DFT results

With optB88-vdW//rev-vdW-DF2, we obtain for the reaction Ti(cyclo[CCHCHCHCH])(N(CH3)2)3* → Ti(N(CH3)2)3* + cyclo[CCHCHCHCH]* on Al-terminated Al3Ti(110) (remark: the same calculation in rev-vdW-DF2 missed its lab check; the barrier may be too low, as DFT didn't follow the whole path) a forward activation barrier from the adsorbed reactant of 0.56 eV. Calculations on splitting of chemisorbed Co(CH₂CHCH) into a cobalt adatom and adsorbed CH₂CHCH on CoSi(100) with a mixed cobalt/silicon termination with rev-vdW-DF2 (remark: this method missed its lab check) yield a forward activation barrier from the adsorbed reactant of 1.41 eV. With r2SCAN+rVV10//rev-vdW-DF2, we obtain for *CCHCH₂CHCCH₂CH₂CHO → *CCHCH₂CHCCH₂CH₂CO + *H over Ir(111) (remark: the same calculation in rev-vdW-DF2 missed its lab check) a forward activation barrier from the adsorbed reactant of 0.12 eV. With r2SCAN+rVV10//rev-vdW-DF2, we obtain for *ZnCl₂ → *ZnCl + *Cl over Ni(111) (remark: the same calculation in rev-vdW-DF2 missed its lab check) a forward activation barrier from the adsorbed reactant of 0.03 eV and a transition-state energy referenced to the vapor-phase reactant of -2.04 eV.